DFT results

Q: What does rVV10 give for ZrPt2Se4Te2 in Cm?
A: The density of states within about 0.2 eV of the Fermi level is 0.250 states/eV per atom.